{"compound": "C6H4BCl3N2S", "space_group": "No. 12", "method": "HSE06+D3(BJ)", "remark": "doubtful", "harmonic mean of the directional hole effective masses [m_e]": 2.443}
{"compound": "intermetallic Rh8Cu", "space_group": "No. 139", "method": "PET-OMat-S (machine-learned potential)", "Voigt–Reuss–Hill shear modulus [GPa]": 116.4, "Young's modulus (Voigt–Reuss–Hill average) [GPa]": 298.1, "elastic modulus C11 [GPa]": 395.5, "elastic modulus C12 [GPa]": 115.0, "elastic modulus C13 [GPa]": 166.3, "elastic modulus C33 [GPa]": 346.1}
{"compound": "BaZrPbO5", "space_group": "C2/c", "system": "+1% biaxial strain in the (100) plane", "method": "PBEsol", "harmonic mean of the directional hole effective masses [m_e]": 1.129, "strain energy [meV/atom]": 1.658, "average in-plane stress (σ_xx + σ_yy)/2 (tensile > 0) [GPa]": 1.897}
{"compound": "intermetallic Zr2VAg", "space_group": "No. 123", "method": "MACE-MPA-0 (machine-learned potential)", "volume per atom [A^3/atom]": 19.4}
{"compound": "Zn3Hg2S4Se", "space_group": "No. 119", "method": "SevenNet-l3i5+D3(BJ) (machine-learned potential)", "volume per atom [A^3/atom]": 22.5}
{"compound": "intermetallic Cu7Pb", "space_group": "No. 225", "method": "r²SCAN", "N(E) within ~0.2 eV of E_F [states/eV per atom]": 0.276}
{"compound": "Ba2RuFeO6", "space_group": "Fm-3m", "system": "+0.75% uniaxial strain along [111]", "method": "HSE06", "largest single-site spin moment (m_max) [μB]": 4.171}
{"compound": "intermetallic SrCd5", "space_group": "No. 216", "method": "PET-OMat-S (machine-learned potential)", "remark": "without LO-TO splitting", "highest phonon wavenumber at q = 0 (without LO–TO splitting) [cm^-1]": 159}